According to GGA-PBE, the (110) surface of B2 CoFe (Pm-3m) (10.0 Å film) has a near-Fermi-level density of states (DOS, window half-width ≈ 0.2 eV) of 0.639 states/eV per atom, a spin polarisation of the electronic states near the Fermi level of -51.26 % and a maximum site-projected spin moment of 2.902 μB.

According to GGA-PBEsol, the (11-20) surface of delta-WN (P-6m2) (7.1 Å film) has a near-Fermi-level density of states (DOS, window half-width ≈ 0.2 eV) of 0.631 states/eV per atom.

At the GGA-PBEsol level, the (11-20) surface of WTaN<sub>2</sub> (P3m1) (9.1 Å thick film) shows a near-Fermi-level density of states (DOS, window half-width ≈ 0.2 eV) of 0.428 states/eV per atom.

At the GGA-PBE level, NiPdGe (P4/nmm) shows a near-Fermi-level density of states (DOS, window half-width ≈ 0.2 eV) of 0.164 states/eV per atom.

According to GGA-PBEsol, the (10-10) surface of NiPdSi (P-62m) (10.7 Å thick film) has a near-Fermi-level density of states (DOS, window half-width ≈ 0.2 eV) of 0.342 states/eV per atom.

At the DFT-LDA level, a (100) film of InBi (about 10 Å thick) shows a near-Fermi-level density of states (DOS, window half-width ≈ 0.2 eV) of 0.393 states/eV per atom.

According to DFT-LDA, a sheet of ZrSnSe4 (P2/m) (3 layers) has a near-Fermi-level density of states (DOS, window half-width ≈ 0.2 eV) of 0.271 states/eV per atom.

According to r²SCAN, a free-standing 2D crystal of β-molybdenum ditelluride (3L) has a near-Fermi-level density of states (DOS, window half-width ≈ 0.2 eV) of 0.261 states/eV per atom.

At the DFT-LDA level, the (110) surface of AgTi<sub>2</sub> (I4/mmm) (4.0 Å thick film) shows a near-Fermi-level density of states (DOS, window half-width ≈ 0.2 eV) of 1.477 states/eV per atom.

At the GGA-PBEsol level, the (010) surface of La<sub>5</sub>Ca (C2/m) (5.6 Å thick film) shows a near-Fermi-level density of states (DOS, window half-width ≈ 0.2 eV) of 1.953 states/eV per atom.

At the GGA-PBEsol level, HfTiSi2 (P21/m) shows a near-Fermi-level density of states (DOS, window half-width ≈ 0.2 eV) of 0.277 states/eV per atom.

According to PW91, a (110)-oriented film of TiCo (~8 Å thick, outermost Ti replaced by Ga) has a near-Fermi-level density of states (DOS, window half-width ≈ 0.2 eV) of 0.813 states/eV per atom, a spin polarisation of the electronic states near the Fermi level of -5.94 % and a maximum site-projected spin moment of 0.473 μB.

According to GGA-PBE, the (11-20) surface of NbTaCN (R3m) (4.7 Å thick film) has a near-Fermi-level density of states (DOS, window half-width ≈ 0.2 eV) of 0.630 states/eV per atom.

According to GGA-PBEsol, HfNi3 (P63/mmc) has a near-Fermi-level density of states (DOS, window half-width ≈ 0.2 eV) of 0.251 states/eV per atom.

At the GGA-PBE level, the (010) surface of RhRu<sub>3</sub> (Pmmn) (6.5 Å thick film) shows a near-Fermi-level density of states (DOS, window half-width ≈ 0.2 eV) of 1.408 states/eV per atom.

According to GGA-PBEsol, the (11-20) surface of GeSb<sub>2</sub>Se<sub>4</sub> (R-3m) (9.7 Å thick film) has a near-Fermi-level density of states (DOS, window half-width ≈ 0.2 eV) of 0.300 states/eV per atom.

According to GGA-PBE, the (001) surface of PtCoSi<sub>2</sub> (P2<sub>1</sub>) (9.4 Å thick film) has a near-Fermi-level density of states (DOS, window half-width ≈ 0.2 eV) of 0.578 states/eV per atom.

At the GGA-PBEsol level, the (100) surface of CoFe<sub>3</sub> (Pmma) (7.9 Å thick film) shows a near-Fermi-level density of states (DOS, window half-width ≈ 0.2 eV) of 0.814 states/eV per atom and a maximum site-projected spin moment of 2.737 μB.

At the DFT-LDA level, a sheet of 1T-TiTe2 (P-3m1) (5 layers) shows a near-Fermi-level density of states (DOS, window half-width ≈ 0.2 eV) of 0.506 states/eV per atom.

According to GGA-PBEsol, the (010) surface of Al<sub>3</sub>NiPtCo (Amm2) (8.2 Å thick film) has a near-Fermi-level density of states (DOS, window half-width ≈ 0.2 eV) of 0.449 states/eV per atom, a spin polarisation of the electronic states near the Fermi level of -1.35 % and a maximum site-projected spin moment of 0.249 μB.

According to GGA-PBEsol, the (100) surface of CuZrSiAs (P4/nmm) (9.1 Å thick film) has a near-Fermi-level density of states (DOS, window half-width ≈ 0.2 eV) of 0.405 states/eV per atom.

At the r²SCAN level, monoclinic cupric fluoride shows a near-Fermi-level density of states (DOS, window half-width ≈ 0.2 eV) of 0.623 states/eV per atom.

According to GGA-PBE, the (11-20) surface of IrCo (R-3m) (6.7 Å film) (remark: not the ground state) has a near-Fermi-level density of states (DOS, window half-width ≈ 0.2 eV) of 1.479 states/eV per atom, a spin polarisation of the electronic states near the Fermi level of -15.54 % and a maximum site-projected spin moment of 1.808 μB.

At the DFT-LDA level, the (11-20) surface of rhombohedral bismuth (R-3m) (4.5 Å thick film) shows a near-Fermi-level density of states (DOS, window half-width ≈ 0.2 eV) of 0.322 states/eV per atom.

According to DFT-LDA, the (110) surface of PdCoGeSi (P4mm) (9.3 Å thick film) has a near-Fermi-level density of states (DOS, window half-width ≈ 0.2 eV) of 0.654 states/eV per atom.

According to GGA-PBE, a (111)-oriented film of Sn<sub>3</sub>Ce (thickness: approx. 8 Å) has a near-Fermi-level density of states (DOS, window half-width ≈ 0.2 eV) of 1.964 states/eV per atom.

At the optB88-vdW level, the (11-20) surface of sudburyite (palladium antimonide) (P6<sub>3</sub>/mmc) (8.1 Å thick film) shows a near-Fermi-level density of states (DOS, window half-width ≈ 0.2 eV) of 0.471 states/eV per atom.

According to vdW-DF-cx, the (110) surface of zinc-blende GaBi (F-43m) (11.2 Å film) (remark: doubtful) has a near-Fermi-level density of states (DOS, window half-width ≈ 0.2 eV) of 0.049 states/eV per atom.

According to revPBE, the (110) surface of MoGeSi (I4mm) (11.5 Å thick film) has a near-Fermi-level density of states (DOS, window half-width ≈ 0.2 eV) of 0.502 states/eV per atom.

At the DFT-LDA level, the (010) surface of TaTiSi<sub>4</sub> (Amm2) (7.1 Å thick film) shows a near-Fermi-level density of states (DOS, window half-width ≈ 0.2 eV) of 0.466 states/eV per atom.

At the GGA-PBEsol level, the (001) surface of NiSbS (P213) (11.7 Å film) shows a near-Fermi-level density of states (DOS, window half-width ≈ 0.2 eV) of 0.431 states/eV per atom.

At the GGA-PBEsol level, a (100)-oriented film of FeMgF<sub>4</sub> (approximately 10 Å in thickness, {110}-oriented in the parent tetragonal frame, bromine in place of the outermost fluorine) shows a near-Fermi-level density of states (DOS, window half-width ≈ 0.2 eV) of 0.577 states/eV per atom, a spin polarisation of the electronic states near the Fermi level of -88.69 % and a maximum site-projected spin moment of 3.366 μB.